amorphous InGaZnO4, O atom (bonded to 1 In, 1 Ga and 2 Zn; 2.75 Å from the defect) at interstitial H (charge -1; as H on metal; nearest metals Ga at 1.6 Å, Zn at 2.0 Å, Ga at 2.8 Å, In at 3.0 Å and Ga at 3.3 Å) by LAK on r²SCAN geometries (remark: such values missed their lab check; a learned potential made the glass; usually not the lowest form at this charge; includes a lasting rearrangement of the glass) -> ¹⁷O quadrupolar coupling constant C_Q -2.40 MHz